Simulation summary

Sn4ZnS5 (I4/mmm) by MACE-MPA-0 (machine-learned potential) → average volume per atom 25.5 Å³/atom
zinc-blende GaBi (F-43m) by PBE → average volume per atom 33.4 Å³/atom
Al8C3Si3 (Cm), biaxially strained by +1% in the (001) plane by PBEsol → average volume per atom 15.0 Å³/atom
ordered InTe0.5Se0.25S0.25 (P3m1) by PET-OMat-S+D3(BJ) (machine-learned potential) → average volume per atom 31.5 Å³/atom